Calculated properties

Mg2MnTe3 (Cc); r2SCAN+rVV10; rms displacement at 298 K (Mg, a) 0.144 Å; rms displacement at 298 K (Mg, b) 0.143 Å; rms displacement at 298 K (Mg, c) 0.144 Å; rms displacement at 298 K (Mn, a) 0.140 Å; rms displacement at 298 K (Mn, b) 0.139 Å; rms displacement at 298 K (Mn, c) 0.141 Å
BaAg2GeTe3Se (P1); r2SCAN+rVV10; rms displacement at 298 K (Ag, a) 0.237 Å; rms displacement at 298 K (Ag, b) 0.227 Å; rms displacement at 298 K (Ag, c) 0.326 Å; rms displacement at 298 K (Ba, a) 0.147 Å; rms displacement at 298 K (Ba, b) 0.132 Å; rms displacement at 298 K (Ba, c) 0.129 Å